Simulation summary

rhombohedral As2Te3; r²SCAN+rVV10; mass density 6.24 g/cm^3; decomposition energy ΔEd (compound minus competing phases) 17 meV per atom; cohesive energy 2.72 eV per atom [measured: As2Te3 (C2/m): cohesive energy 2.64 eV per atom (heats of formation); As2Te3 (monoclinic, C2/m): density 6.25 g/cm³]
CsLi(N3)2 (I-42d), gap: G0W0; G₀W₀@r²SCAN; calculated minimum direct G0W0 band gap without excitonic effects 8.27 eV